Within SevenNet-0 (machine-learned potential), ordered AgGaSe1.75S0.25 (P1) is found to have an isotropic aggregate V_S of 1.604 km/s and a Debye temperature from elastic constants of 183.1 K. Within SevenNet-l3i5 (machine-learned potential), Ta3NbCo4P4 (Pm) is found to have an isotropic aggregate V_S of 2.704 km/s and a Debye temperature from elastic constants of 387.1 K. Hf7ZrC4S2O2 (Pm) was studied in SevenNet-l3i5 (machine-learned potential), where its isotropic aggregate V_S equals 2.521 km/s and its Debye temperature from elastic constants equals 351.0 K. Within Stillinger-Weber (force field), HgSSeTeZn2 (Cm) is found to have an isotropic aggregate V_S of 2.054 km/s and a Debye temperature from elastic constants of 234.1 K. Hf5Si6Ti (C2) was studied in SevenNet-0 (machine-learned potential), where its isotropic aggregate V_S equals 2.545 km/s and its Debye temperature from elastic constants equals 331.5 K. AuHg4In2LiS8 (Pm) was studied in GGA-PBEsol, where its isotropic aggregate V_S equals 1.503 km/s and its Debye temperature from elastic constants equals 174.0 K. Within r²SCAN, Co2CuVZr2 (C2/m) is found to have an isotropic aggregate V_S of 2.996 km/s and a Debye temperature from elastic constants of 409.6 K. CaPb2S3SnTe (Pm) was studied in GGA-PBEsol, where its isotropic aggregate V_S equals 2.009 km/s and its Debye temperature from elastic constants equals 222.8 K. Within MACE-MPA-0 (machine-learned potential), Cs3O4RbRh (Cm) is found to have an isotropic aggregate V_S of 1.344 km/s and a Debye temperature from elastic constants of 153.4 K. InPS2Se2 (C2) was studied in GGA-PBEsol, where its isotropic aggregate V_S equals 1.698 km/s and its Debye temperature from elastic constants equals 190.7 K. Within SevenNet-0 (machine-learned potential), AgCu3Li4O8Sr4 (Pm) is found to have an isotropic aggregate V_S of 2.018 km/s and a Debye temperature from elastic constants of 275.1 K. AgAu3Sb4Sn4 (P-43m) was studied in HSE, where its isotropic aggregate V_S equals 0.847 km/s and its Debye temperature from elastic constants equals 96.87 K. Within PET-OMat-S (machine-learned potential), CuAgAl2S2Te2 (P1) is found to have an isotropic aggregate V_S of 2.186 km/s and a Debye temperature from elastic constants of 251.3 K. Within PET-MAD-S 1.6 (machine-learned potential), Al4BaGaZn2 (Immm) is found to have an isotropic aggregate V_S of 2.792 km/s and a Debye temperature from elastic constants of 340.6 K. Within PET-MAD-S 1.6 (machine-learned potential), Fr4HgAsP (P21/m) is found to have an isotropic aggregate V_S of 1.020 km/s and a Debye temperature from elastic constants of 94.39 K. Within PET-MAD-S 1.6 (machine-learned potential), CdMg3Se9Zn5 (P31m) is found to have an isotropic aggregate V_S of 2.243 km/s and a Debye temperature from elastic constants of 257.1 K.